Computed values

| Formula | Case | Theory | Remark | Intrinsic coercive field from the path's steepest slope (forward) [MV/cm] | Intrinsic coercive field from the path's steepest slope (backward) [MV/cm] |
|---|---|---|---|---|---|
| orthorhombic Pca2₁ ZrO2 | (111) film at +1% biaxial strain, uniform polarization reversal through the tetragonal structure | PBEsol | the same calculation in r2SCAN+rVV10 missed its lab check; real films switch at far lower fields | 10.0 | 10.5 |